First-principles data

rev-vdW-DF2//r2SCAN+rVV10 run on pristine Mo(110), reaction MoCl5 → MoCl4* + Cl* at a full inhibitor layer of acetone (bound by acetone → C3H5O* + ½ H2; 4.6 per nm²), 1.54 nm² surface unit cell (remark: not checked against measurements; the inhibitors move aside, over an unknown barrier) finished: reaction energy from the separated reactants to the adsorbed products = -1.35 eV
PBEsol ΔSCF on r2SCAN geometries run on alpha-Al₂O₃ (space group R3̄c), (Hᵢ + Oᵢ) complex, charge +1, atom: O with 1 O at 1.46 Å and 2 Al at 1.86 to 1.99 Å, part of the defect (remark: such values missed their lab check) finished: O 1s XPS chemical shift relative to the defect-free host = 2.51 eV
ωB97M-V/SMD//B3LYP-D4 with no outer waters run on aqueous-phase [Mn(C₆H₅N₃)(H₂O)₅]2+, octahedral, sextet, ligand bound by 1 ring N, protonated at ring N; ligand, in any protonation state: benzotriazole finished: Wiberg bond order of the Mn–N(ring) bond = 0.19, lowest Mn–OH2 Wiberg bond index = 0.14, largest Wiberg index between manganese and any aqua ligand = 0.15
LAK on r2SCAN geometries run on low-density amorphous structure of InGaZnO₄ at 5.24 grams per cubic centimetre, Zn atom (bonded to 5 O; to 4 O without the defect; 2.69 Å from the defect) at interstitial H (charge -1; as a hydroxyl; nearest metals Zn at 2.5 Å, In at 2.7 Å, Zn at 2.7 Å, Ga at 3.0 Å and Zn at 3.2 Å) (remark: such values missed their lab check; a learned potential made the glass; metals trap two of the electrons, and in HSE06 such forms are almost never as stable as charge +1; includes a lasting rearrangement of the glass) finished: ⁶⁷Zn C_Q = -20.5 MHz
r2SCAN+rVV10 run on pristine Ru(0001), reaction Hf(OtBu)4 → C16H35HfO4* + H* (by C-H scission; Hf(OtBu)4 = tetrakis(tert-butoxo)hafnium) at a full inhibitor layer of trimethoxy(propyl)silane (bound by Si(nPr)(OMe)3 → SiC6H15O3* + ½ H2; 1.9 per nm²), less one molecule per cell,, 1.57 nm² surface unit cell finished: net Bader charge of the reacting Ru atom at the TS = 0.08 e, net Bader charge of the reacting C atom at the TS = -0.17 e, net Bader charge of the reacting H atom at the TS = -0.07 e
r2SCAN on r2SCAN+rVV10 geometries run on α-cristobalite-type SiO₂(101) with 4.9 CH₃/nm² attached to surface silicon atoms, F atom (bonded to Si of the surface) of reacted XeF2 (split into CH3FXe (with CH3 from the slab, with no bond to the surface) and F (on Si)), at a coverage of 0.61/nm² (remark: other products may be lower) finished: net Bader charge of the fluorine atom in the ground state = -0.86 e, Q_Bader of F (final state, incl. core-hole charge) = -0.03 e, adsorbate's uptake of Bader electrons in response to core ionisation (overstates the charge transfer) = 0.14
HSEsol run on HfSiO₄ (space group I4₁/amd), Y_Hf, most favourable atomic arrangement for each defect charge (remark: not checked against measurements) finished: V_rel (q = -1, E_F = VBM) = 8.7 Å^3, relaxation volume for q = -1, E_F at the CBM = 5.1 Å^3, strain derivative of the defect formation energy, dE_f/dε, for biaxial tension in the (001) plane, q = -1, E_F at the VBM = -180 meV/%, first derivative of the defect formation energy with respect to tensile strain, [100] uniaxial stress, q = -1, Fermi level pinned at the top of the valence band = -85 meV/%
r2SCAN ΔSCF on r2SCAN+rVV10 geometries run on bare Si(100), with buckled dimers (p(2×2)), C atom (bonded to 3 H and C; one of 2 alike) of intact adsorbed iPrOH, coverage 0.85 per nm² (remark: not checked against measurements) finished: core-level C 1s binding-energy shift (relative to C bonded to 3 H and C in gaseous iPrOH) = -0.02 eV, initial-state part of the C 1s shift (relative to C bonded to 3 H and C in gaseous iPrOH) = 1.63 eV, final-state (screening) part of the C 1s shift (relative to C bonded to 3 H and C in gaseous iPrOH) = -1.65 eV